Calculated properties

Task: estimate the DFT (r2SCAN) result for the cubic Fe₁₃Ga₃ (210) surface in Pm-3m.
Answer: surface energy 2.21 J/m²

Q: What does DFT (r2SCAN) give for the orthorhombic YNi₃Si₂ (110) surface in Imma (nonmagnetic calculation)?
A: The surface energy is 1.77 J/m².

Task: estimate the DFT (r2SCAN) result for the cubic Sc₂RuIn (100) surface in Fm-3m.
Answer: surface energy 1.24 J/m²

Task: estimate the DFT (r2SCAN) result for a (211) slab of cubic copper germanide (Cu₃Ge) in Pm-3m.
Answer: surface energy 1.21 J/m²

Q: What does DFT (r2SCAN) give for the (101) surface of ScNiIrSi3 in I4/mmm (no spin) (remark: perhaps lowered by a distortion)?
A: The surface energy is 1.64 J/m².

Task: estimate the DFT (r2SCAN) result for the (110) surface of Ag3Se4Cl in C2.
Answer: surface energy 0.22 J/m²

Task: estimate the r2SCAN+rVV10 result for the hexagonal Sc₂RuAl₃ (21-30) surface in P6₃/mmc.
Answer: surface energy 1.80 J/m²

Task: estimate the DFT (r2SCAN) result for the monoclinic Mg₃Nb₂O₈ (110) surface in C2/m.
Answer: surface energy 1.07 J/m²

Q: What does DFT (r2SCAN) give for the tetragonal Zr₃Ru (321) surface in I-42m?
A: The surface energy is 1.80 J/m².

Task: estimate the r2SCAN+rVV10 result for the monoclinic Sc₃Se₂S₂ (101) surface in C2/m.
Answer: surface energy 0.74 J/m²

Q: What does DFT (r2SCAN) give for the triclinic Cu₂ZnSiSe₂S₂ (010) surface in P1?
A: The surface energy is 0.49 J/m².

Q: What does r2SCAN+rVV10 give for the orthorhombic SmSnBi (111) surface in Cmcm?
A: The surface energy is 1.00 J/m².

Q: What does DFT (r2SCAN) give for the orthorhombic MgGa₂SnN₄ (100) surface in Pmn2₁?
A: The surface energy is 1.80 J/m².

Q: What does DFT (r2SCAN) give for the tetragonal Cu₂BeSnTe₄ (100) surface in I-4?
A: The surface energy is 0.51 J/m².

Q: What does DFT (r2SCAN) give for the hexagonal Pd₂InTe (11-22) surface in P-6m2?
A: The surface energy is 0.70 J/m².

Q: What does DFT (r2SCAN) give for the hexagonal Mn₃Pt (10-10) surface in P6₃/mmc?
A: The surface energy is 1.73 J/m².